Computed values

Q: What does HSE06 hybrid DFT give for calcium vanadium oxide (CaV$_{3}$O$_{6}$) (space group Immm)?
A: The theoretical E$_{g}$ (direct) is 1.46 eV.

Q: What does a search for surface states (r2SCAN) give for BaMg3GeN4 (space group P-1) (remark: may differ on a face or cut of like energy)?
A: The theoretical total extent of surface states into the band gap is 1.27 eV, the theoretical extent of occupied surface states into the band gap is 0.22 eV and the theoretical extent of unoccupied surface states into the band gap is 1.05 eV.

Task: estimate the r2SCAN+U+rVV10 result for MgCoO2 (space group P4/mmm).
Answer: shear elastic modulus 109 GPa and E 273 GPa

Q: What does learned potential, on a structure that it relaxed and DFT didn't give for the (114) surface of Mg3Au2Ga3 (space group Cmcm) (slab: large)?
A: The E$_{ads}$(Cl) from an ML potential on its own relaxed geometry without DFT relaxation is -1.87 eV, the OH adsorption energy from a machine learning potential (structure relaxed with that potential, not DFT) is -1.50 eV and the MLIP-predicted ΔE_Cl* − ΔE_OH* on a structure relaxed with the MLIP only is -0.376 eV.

Q: What does r2SCAN meta-GGA give for intermetallic AgZnAl$_{2}$ (space group R$\bar{3}$m)?
A: The bulk modulus B$_{0}$ is 95 GPa.

Task: estimate the a constant relaxation time in r2SCAN with spin-orbit coupling result for orthorhombic N$_{2}$SnZn (space group Pna2$_{1}$) (temperature: 300, doping: 20).
Answer: CRTA Seebeck coefficient α at a p-type carrier density of 10²⁰ cm⁻³ and 300 K 208 uV/K

Task: estimate the r2SCAN meta-GGA result for calcium gold antimonide (CaAuSb) (space group F$\bar{4}$3m).
Answer: bulk modulus B$_{0}$ 64 GPa

Task: estimate the r2SCAN, against HSE06's band edges result for interstitial silver in Hf$_{2}$N$_{2}$O (space group P1).
Answer: donor energy level below the bottom of the conduction band 0.45 eV, acceptor level above the VBM 2.66 eV and deepest defect transition level, from the nearer of the VBM and CBM 0.53 eV

Q: What does r2SCAN meta-GGA give for intermetallic Mn$_{5}$Fe (space group Cmmm)?
A: The mass per unit volume is 6.81 g/cm³, the energy relative to competing phases is 47 meV atom⁻¹, the atomization energy per atom is 3.42 eV atom⁻¹ and the DOS(E$_{F}$) is 0.69 per eV per atom.

Task: estimate the r2SCAN meta-GGA result for intermetallic La$_{3}$Ni$_{2}$Cu$_{3}$ (space group Cmcm) (species: C).
Answer: energy given off on taking up solid C 0.42 eV per C atom and mass of C taken up in step 1 relative to initial sample mass 3.7 %

Q: What does r2SCAN+rVV10 give for BaO$_{6}$PbSi$_{2}$ (space group P2$_{1}$)?
A: The mass per unit volume is 5.36 g/cm³, the energy relative to competing phases is 37 meV atom⁻¹ and the atomization energy per atom is 6.03 eV atom⁻¹.

Q: What does r2SCAN+rVV10 give for BF$_{8}$Sb (space group P2$_{1}$/c)?
A: The E$_{ST}$ (hole) is 2.05 eV and the self-trapped hole level depth is 4.64 eV.

Task: estimate the r2SCAN meta-GGA result for the (100) surface of A15 Nb$_{3}$Os.
Answer: r2SCAN energy change on adsorption of CH$_{4}$ without dissociation -0.19 eV

Q: What does r2SCAN meta-GGA give for Ag$_{8}$Ge$_{3}$Hg$_{4}$NiO$_{16}$ (space group P1)?
A: The volume per atom is 14 Å^3/atom.

Q: What does r2SCAN meta-GGA give for BFeSi (space group C2/m)?
A: The elongation of the Wulff polyhedron is 1.39, the equilibrium crystal shape (ECS) flatness is 1.07, the Wulff area fraction of the main facet family is 36 %, the mean surface energy of the equilibrium morphology is 2.102 J/m2, the formation energy E$_{f}$ of 5 nm NPs is 0.000 eV atom⁻¹ and the equilibrium morphology sphericity is 0.91.

Task: estimate the r2SCAN meta-GGA result for vanadium nitride (V$_{2}$N) (space group P4$_{2}$/mnm).
Answer: volume per atom 11 Å^3/atom